formula  symmetry  case  method  computed ε(lowest unoccupied) − ε(highest occupied) [eV]
MnNa2NiO4  P2/m, monoclinic  -  TM  0.082
MgCu2SnSe4  I-42m  Sb substituting for Sn, 1 in 4  HSE  0.000